- NbFeNiRh (space group Pmmm): r²SCAN nearest-neighbour bond length d(Nb–Fe) 2.65 Å, nearest-neighbour bond length d(Ni–Rh) 2.65 Å
- Zn(BF4)2 (space group C2/c): r2SCAN+rVV10 nearest-neighbour bond length d(B–F) 1.34 Å, nearest-neighbour bond length d(Zn–F) 1.97 Å